First-principles data

crystal, space group, case, method, result
triclinic MgBeSn2P2As2, P1, biaxially strained by +3% in the (001) plane, DFT-HSE06, calculated electronic band gap 1.31 eV
K2CaSn2S4, C2/m, -, WC, harmonic mean of the directional hole effective masses 0.734 m_0
La2CdCu, Amm2, -, DFT (LDA), heat of formation -0.12 eV/atom
tetragonal Cs2Na2OIBr, I4mm, -, DFT-PBEsol, calculated electronic band gap 1.66 eV